Simulation summary

When a C atom (bonded to 2 C and 2 Co) of intact adsorbed dicobalt hexacarbonyl tert-butylacetylene on hydroxylated (-111) surface of monoclinic HfO2 with 2.3 terminal and 2.3 bridging OH groups per nm² (adsorbate coverage of 0.76 per nm²) is calculated with r2SCAN on r2SCAN+rVV10 geometries, the Bader charge of C (ground state) is -0.17 e.
When a C atom (bonded to H and 2 C, and to Ru of the surface; C-C 1.45 to 1.53 Å, C-surface Ru 2.18 Å; one of 2 alike) of intact adsorbed CpH on Ru(0001) surface with a 1/4 ML p(2×2) oxygen adlayer in hcp hollow sites (adsorbate coverage of 0.99 per nm²) is calculated with r2SCAN on r2SCAN+rVV10 geometries (remark: a bond of the surface opens), the Bader charge of C (ground state) is -0.11 e, the Bader charge of C (with the core hole, counting its charge) is -1.11 e, the adsorbate's gain of Bader electrons with the core hole (which overstates the charge transfer) is 0.79 and the range of the initial-state C 1s shifts over the like atoms (highest less lowest) is 0.06 eV.
We ran r2SCAN on r2SCAN+rVV10 geometries on a C atom (in C2H6Ga; bonded to 3 H and Ga; C-Ga 1.94 Å) of reacted GaMe3 (split into C2H6Ga (on O) and CH3 (on Ga)) on clean β-Ga2O3(010) slab (adsorbate coverage of 0.73 per nm²) (remark: the surface is metastable, as it has a lower form; other products may be lower) and found that its Bader charge of C (ground state) is -0.46 e, its Bader charge of C (with the core hole, counting its charge) is -1.23 e and its adsorbate's gain of Bader electrons with the core hole (which overstates the charge transfer) is 0.15.
When a C atom (bonded to 3 H and N; one of 2 alike) of intact adsorbed SiH3(NMe2) on pristine MgO(100) (adsorbate coverage of 0.71 per nm²) is calculated with r2SCAN on r2SCAN+rVV10 geometries, the Bader charge of C (ground state) is 0.36 e, the Bader charge of C (with the core hole, counting its charge) is -0.78 e and the adsorbate's gain of Bader electrons with the core hole (which overstates the charge transfer) is 0.12.
When a C atom (in CHO2; bonded to H and 2 O) of the adsorbed product of the step OH* + HCOOH → O2CH* + H2O on hydroxylated wurtzite ZnO(0001) (5.6 bridging OH/nm²) (adsorbate coverage of 0.92 per nm²) is calculated with r2SCAN on r2SCAN+rVV10 geometries (remark: the slab has an unscreened polarization field; the product may have lower forms; less sure, as electrons probably drifted into a level that the hole pulls down), the Bader charge of C (with the core hole, counting its charge) is 0.45 e and the adsorbate's gain of Bader electrons with the core hole (which overstates the charge transfer) is 0.47.